First-principles data

Formula; Symmetry; Theory; Remark; Net magnetic moment [μB per atom]
BaLi; #63; DFT-PBE; -; 0.00
Li5N4Re; #59; DFT-PBE; -; 0.00
Tb2Cl5F; Pm; vdW-DF-cx; 4f moments left out; 0.00
CsLiO3Pb; #11; r2SCAN+rVV10; -; 0.00
AlB2-type TiB2; P6/mmm; r2SCAN+rVV10; -; 0.00
calcite-type BCrO3; -; r2SCANh; -; 0.00
CrNa2Te2; #71; DFT-r2SCAN; -; 0.00
Br4InLa; #13; optB86b-vdW; -; 0.00